Computed values

According to DFT (PBEsol), InCo2Ta [Fm-3m] has a density of states within about 0.2 eV of the Fermi level of 0.410 states/eV per atom, a mean Fermi velocity of 2.953 10⁵ m/s, a spin polarisation near the Fermi level of 17.53 %, a shear modulus (Hill average) of 91.50 GPa, a Young's modulus (Hill average) of 238.8 GPa and an elastic constant C11 of 288.9 GPa. According to optB88-vdW, Rh4Ti2SiGe [Cmmm] (under biaxial strain of +1.5% in the (001) plane, other dimensions fixed) has a density of states within about 0.2 eV of the Fermi level of 0.450 states/eV per atom. According to OFR2, Ag2Au [C2/m] has a density of states within about 0.2 eV of the Fermi level of 0.257 states/eV per atom. At the rVV10+SOC level, PtZrVS6 [P3m1] shows a density of states within about 0.2 eV of the Fermi level of 0.322 states/eV per atom, a largest spin moment on one atom of 1.220 μB and a largest orbital moment on one atom, in size of 0.022 μB. According to DFT (PBEsol), SnNi2Zr [P63/mmc] has a density of states within about 0.2 eV of the Fermi level of 0.684 states/eV per atom, a shear modulus (Hill average) of 71.42 GPa, a Young's modulus (Hill average) of 186.8 GPa, an elastic constant C11 of 268.4 GPa, an elastic constant C12 of 134.5 GPa and an elastic constant C13 of 103.4 GPa. According to SCAN, ZnFe3 [P4/mmm] has a density of states within about 0.2 eV of the Fermi level of 0.544 states/eV per atom, a mean Fermi velocity of 4.624 10⁵ m/s, a spin polarisation near the Fermi level of -43.39 % and a largest spin moment on one atom of 2.844 μB. At the TPSS level, In5Ni [P4/mmm] shows a density of states within about 0.2 eV of the Fermi level of 0.542 states/eV per atom. According to r2SCAN meta-GGA, A15 V3Ge [Pm-3n] (-2.4% uniaxial strain along [110]) has a density of states within about 0.2 eV of the Fermi level of 1.306 states/eV per atom, an energy relative to the unstrained cell of 2.940 meV/atom and a uniaxial stress, positive in tension of -3.500 GPa. At the DFT (PBEsol) level, BeSr2Sb2 [Cmc21] shows a density of states within about 0.2 eV of the Fermi level of 0.102 states/eV per atom, a shear modulus (Hill average) of 18.94 GPa, a Young's modulus (Hill average) of 48.12 GPa, a Poisson's ratio (Hill average) of 0.271, a longitudinal speed of sound in a polycrystal of 3.609 km/s and a transverse speed of sound in a polycrystal of 2.024 km/s. At the DFT (PBEsol) level, PtPd2Cd [P4/mmm] (on the lattice of PtPd2In) shows a density of states within about 0.2 eV of the Fermi level of 0.919 states/eV per atom and a mean Fermi velocity of 3.534 10⁵ m/s. At the DFT (PBEsol) level, InSc2YN [P4/mmm] (under uniaxial strain of +1.5% in the [110] direction, other dimensions fixed) shows a density of states within about 0.2 eV of the Fermi level of 0.464 states/eV per atom, an energy relative to the unstrained cell of 2.966 meV/atom and a uniaxial stress, positive in tension of 3.309 GPa. At the HSE06 hybrid DFT level, Ag3LaSi [I4mm] shows a density of states within about 0.2 eV of the Fermi level of 0.392 states/eV per atom. At the DFT-LDA level, WVS3Se [P3m1] shows a density of states within about 0.2 eV of the Fermi level of 0.441 states/eV per atom, a spin polarisation near the Fermi level of -29.25 % and a largest spin moment on one atom of 0.474 μB. According to DFT (PBEsol), Pt2IrW3 [P4/mmm] (remark: doubtful: the average over energy may be far from the value at the Fermi level itself, and can even change the other way) has a density of states within about 0.2 eV of the Fermi level of 0.689 states/eV per atom. According to HSE06 hybrid DFT, In2LuTe2S2 [Cm] has a density of states within about 0.2 eV of the Fermi level of 0.259 states/eV per atom. According to BEEF-vdW, Ag2Li6B [Fm-3m] has a density of states within about 0.2 eV of the Fermi level of 0.422 states/eV per atom.